Computed values

Calculations on a surface Zr atom (bonded to 2 H and 6 O; 1.7 Å below the adsorbate-free surface's top heavy atom) beside intact adsorbed SiH3(NiPr2) on OH-terminated m-ZrO₂(1̄11) (4.5 bridging OH nm⁻²) (coverage 0.75 per nm²) with HSE06 ΔSCF on r2SCAN+rVV10 geometries (remark: its lab check passed, but had no case like this; a bond of the surface opens; less sure for a transition metal in a compound) yield a Zr 3d5/2 binding energy shift relative to the substrate peak of -0.51 eV.